As measured, Al0.5In0.5N (alloy, wurtzite, P63mc) has an optical gap of 2.56 eV (film, sputtered on sapphire, degenerate n-type 10^20-10^21 cm-3, Burstein-Moss shifted). At the PBE+D3 level, indium aluminum nitride (InAlN<sub>2</sub>) (space group P3m1) shows a computed band gap E<sub>g</sub> of 0.93 eV.
According to HSE06@PBE, In<sub>2</sub>AlP<sub>2</sub>Sb (space group I-4m2) (same cell size and shape as Ga<sub>2</sub>AlP<sub>2</sub>Sb) has a computed band gap E<sub>g</sub> of 1.40 eV.
At the PBE level, HfSiC2 (space group P3m1) (+2% uniaxial strain along [1-100]) shows a computed band gap E<sub>g</sub> of 1.46 eV.
According to HSE06+D3(BJ), SiGeO4 (space group I41md) has a computed band gap E<sub>g</sub> of 5.07 eV.